Simulation summary

formula; symmetry; system; theory; theoretical maximum bandgap in the neighbourhood of the Fermi energy [eV]; theoretical HOMO-LUMO gap [eV]
potassium yttrium vanadium oxide K3YV2O8; No. 164; Cl replacing O (Cl(O)) (2-fold site), 12.5% Cl-doped; mBEEF; 2.901; 0.000